First-principles data

r2SCAN+rVV10 gives P21/m ZrS3(001) on Fd-3m C(110) a minimum interfacial distance of 1.84 angstrom.
r2SCAN+rVV10 gives a Ta₂Si (101) [I4/mcm]/Sm₂O₂Se (011̄1) [P3̄m1] junction a minimum interfacial distance of 2.00 angstrom and an interfacial dipole of 0.69 eV.